First-principles data

With hybrid DFT (HSE06), we obtain for the Re$_{\mathrm{Zn}}$ defect (site 1 of 3) in 6H-zinc sulfide (1/18 substitution) a computed widest gap in the density of states around E$_{F}$ of 1.160 eV, a computed HOMO-LUMO energy gap ΔE$_{HL}$ of 0.000 eV, a total spin moment per cell of 1 μB and a maximum site-projected spin moment of 0.606 μB. As measured, undoped ZnS (6H, P63mc) has a band gap of 3.84 eV.

Calculations on the neutral V$_{\mathrm{Cl}}$ defect in Na$_{2}$H$_{4}$AlO$_{4}$Cl (space group #129) (48-site supercell) with hybrid DFT (HSE06) yield a computed widest gap in the density of states around E$_{F}$ of 4.684 eV, a computed HOMO-LUMO energy gap ΔE$_{HL}$ of 0.635 eV, a total spin moment per cell of 1 μB and a maximum site-projected spin moment of 0.029 μB.